DFT results

| Compound | Space group | System | Functional | Remark | Result |
|---|---|---|---|---|---|
| La5Ag2Sn | I4/mcm | - | PET-OMat-S (machine-learned potential) | - | elastic constant C44 17.82 GPa; Poisson's ratio (Hill average) 0.359; longitudinal speed of sound in a polycrystal 2.893 km/s; transverse speed of sound in a polycrystal 1.356 km/s; elastic Debye temperature 144.1 K |
| HfW2AlC2 | P63/mmc, No. 194 | - | PET-OMat-S (machine-learned potential) | - | elastic constant C44 170.0 GPa; Poisson's ratio (Hill average) 0.255; longitudinal speed of sound in a polycrystal 5.663 km/s; transverse speed of sound in a polycrystal 3.250 km/s; elastic Debye temperature 456.9 K |
| V3HgN2 | P63/mmc, No. 194 | - | SevenNet-0 (machine-learned potential) | - | elastic constant C44 20.08 GPa; Poisson's ratio (Hill average) 0.444; longitudinal speed of sound in a polycrystal 4.734 km/s; transverse speed of sound in a polycrystal 1.506 km/s; elastic Debye temperature 225.0 K |
| In4GaAs5 | I-4, No. 82 | - | DFT (PBEsol) | - | elastic constant C44 37.95 GPa; Poisson's ratio (Hill average) 0.287; Vickers hardness (empirical estimate) 4.340 GPa; longitudinal speed of sound in a polycrystal 4.161 km/s; transverse speed of sound in a polycrystal 2.274 km/s; elastic Debye temperature 251.7 K |
| Ga6As5Sb | P3m1 | - | GFN1-xTB (tight binding) | - | elastic constant C44 23.54 GPa; Poisson's ratio (Hill average) 0.307; Vickers hardness (empirical estimate) 3.763 GPa; longitudinal speed of sound in a polycrystal 4.199 km/s; transverse speed of sound in a polycrystal 2.215 km/s; elastic Debye temperature 252.4 K |
| La2Li3AlGa4 | P-4m2, No. 115 | - | PET-OMat-S (machine-learned potential) | - | elastic constant C44 36.40 GPa; Poisson's ratio (Hill average) 0.285; longitudinal speed of sound in a polycrystal 4.128 km/s; transverse speed of sound in a polycrystal 2.262 km/s; elastic Debye temperature 274.7 K |
| Ta3Pt2 | I4/mmm | - | MACE-MPA-0 (machine-learned potential) | - | elastic constant C44 97.84 GPa; Poisson's ratio (Hill average) 0.320; longitudinal speed of sound in a polycrystal 4.087 km/s; transverse speed of sound in a polycrystal 2.103 km/s; elastic Debye temperature 273.0 K |
| Mg2CdCu4O7 | R3m, No. 160 | - | MACE-MPA-0 (machine-learned potential) | - | elastic constant C44 15.07 GPa; Poisson's ratio (Hill average) 0.409; longitudinal speed of sound in a polycrystal 5.400 km/s; transverse speed of sound in a polycrystal 2.114 km/s; elastic Debye temperature 307.6 K |
| HfTiCoIn | P4mm, No. 99 | - | PET-OMat-S (machine-learned potential) | - | elastic constant C44 22.82 GPa; Poisson's ratio (Hill average) 0.402; longitudinal speed of sound in a polycrystal 3.928 km/s; transverse speed of sound in a polycrystal 1.593 km/s; elastic Debye temperature 206.9 K |
| MgLi2SiS4 | I-42m | - | PET-MAD-S 1.6 (machine-learned potential) | - | elastic constant C44 24.27 GPa; Poisson's ratio (Hill average) 0.308; longitudinal speed of sound in a polycrystal 6.013 km/s; transverse speed of sound in a polycrystal 3.166 km/s; elastic Debye temperature 388.4 K |
| MnSiAl2 | I4/mmm, No. 139 | - | DFT-LDA | doubtful | elastic constant C44 54.87 GPa; magnetocrystalline anisotropy (positive for an easy axis) -0.069 meV/atom; magnetocrystalline anisotropy per volume (positive for an easy axis) -0.873 MJ/m³; orbital moment of the most magnetic element -0.001 μB; Poisson's ratio (Hill average) 0.281; longitudinal speed of sound in a polycrystal 6.563 km/s |
| WRu2Ni | P4/mmm, No. 123 | - | MACE-MPA-0 (machine-learned potential) | - | elastic constant C44 172.2 GPa; Poisson's ratio (Hill average) 0.301; longitudinal speed of sound in a polycrystal 6.116 km/s; transverse speed of sound in a polycrystal 3.261 km/s; elastic Debye temperature 455.2 K |
| HfTaAl | P63/mmc, No. 194 | - | HSE06 hybrid DFT | - | elastic constant C44 73.16 GPa; Poisson's ratio (Hill average) 0.258; longitudinal speed of sound in a polycrystal 4.797 km/s; transverse speed of sound in a polycrystal 2.739 km/s; elastic Debye temperature 344.2 K |
| WRu8 | I4/mmm, No. 139 | - | PET-OMat-S (machine-learned potential) | - | elastic constant C44 206.8 GPa; Poisson's ratio (Hill average) 0.278; longitudinal speed of sound in a polycrystal 6.127 km/s; transverse speed of sound in a polycrystal 3.399 km/s; elastic Debye temperature 466.7 K |
| HfWSi | P-62m | - | PET-OMat-S (machine-learned potential) | - | elastic constant C44 119.9 GPa; Poisson's ratio (Hill average) 0.288; longitudinal speed of sound in a polycrystal 4.937 km/s; transverse speed of sound in a polycrystal 2.692 km/s; elastic Debye temperature 350.6 K |
| Mg4RuZn3 | P4/mmm | - | PET-OMat-S (machine-learned potential) | - | elastic constant C44 44.58 GPa; Poisson's ratio (Hill average) 0.281 |
| Nb5Ga2C3 | R-3m, No. 166 | - | PET-OMat-S (machine-learned potential) | - | elastic constant C44 130.3 GPa; Poisson's ratio (Hill average) 0.264; longitudinal speed of sound in a polycrystal 6.576 km/s; transverse speed of sound in a polycrystal 3.724 km/s; elastic Debye temperature 510.1 K |
| AlB2-type tungsten diboride | - | - | PET-OMat-S (machine-learned potential) | - | elastic constant C44 107.8 GPa; Poisson's ratio (Hill average) 0.314; longitudinal speed of sound in a polycrystal 5.710 km/s; transverse speed of sound in a polycrystal 2.974 km/s; elastic Debye temperature 477.8 K |
| Sn3CuNi2 | R-3c, No. 167 | on the lattice of Sn3CuAg2 | SevenNet-l3i5 (machine-learned potential) | - | elastic constant C44 18.80 GPa; Poisson's ratio (Hill average) 0.217; longitudinal speed of sound in a polycrystal 2.704 km/s; transverse speed of sound in a polycrystal 1.626 km/s; elastic Debye temperature 189.9 K |
| lithium oxide | P42/mnm, No. 136 | - | MACE-MPA-0 (machine-learned potential) | - | elastic constant C44 53.89 GPa; Poisson's ratio (Hill average) 0.292 |
| Cd2ZnS2Te | P3m1, No. 156 | - | DFT (PBEsol) | - | elastic constant C44 15.63 GPa; Poisson's ratio (Hill average) 0.355; longitudinal speed of sound in a polycrystal 3.876 km/s; transverse speed of sound in a polycrystal 1.836 km/s; elastic Debye temperature 208.2 K |
| MgCd3S3Te | P3m1, No. 156 | - | PET-OMat-S (machine-learned potential) | - | elastic constant C44 14.12 GPa; Poisson's ratio (Hill average) 0.344; longitudinal speed of sound in a polycrystal 3.942 km/s; transverse speed of sound in a polycrystal 1.921 km/s; elastic Debye temperature 212.2 K |
| KSrHgSb | P-43m, No. 215 | - | r2SCAN meta-GGA | - | elastic constant C44 16.90 GPa; Poisson's ratio (Hill average) 0.209; longitudinal speed of sound in a polycrystal 2.909 km/s; transverse speed of sound in a polycrystal 1.764 km/s; elastic Debye temperature 179.2 K |
| YCu2GeP | I4mm, No. 107 | - | MACE-MPA-0 (machine-learned potential) | - | elastic constant C44 45.58 GPa; Poisson's ratio (Hill average) 0.299; longitudinal speed of sound in a polycrystal 4.879 km/s; transverse speed of sound in a polycrystal 2.611 km/s; elastic Debye temperature 343.5 K |